Task: estimate the r2SCAN+rVV10 result for an O atom (in C6H18N3O3Sn; bonded to O and C; accepting an H bond from O) of the adsorbed product of the step O-Sn(NMe2)3* + O3 → O-Sn(NMe2)2(NMeCH2-OOOH)* (earlier: Sn(NMe2)4 binds at O-H and loses NMe2 as HNMe2) on low-cristobalite SiO2 (101) facet terminated by single silanols at 4.9/nm² (coverage 0.61 per nm²) (remark: the product may have lower forms).
Answer: r(O-O) 1.45 Å, oxygen–carbon bond length 1.46 Å, hydrogen-bond distance to the H of the donor O–H group 2.13 Å and vertical position with respect to the top non-H surface atom prior to adsorption 1.6 Å

Q: What does r2SCAN give for Ti on Hf's site next to interstitial O in monoclinic HfO2 [P21/c] (charge 0, at a 3-fold site of O, C1 symmetry)?
A: The oxygen–oxygen bond distance in the defect centre is 1.478 Å and the net spin magnetic moment is 0 μ_B.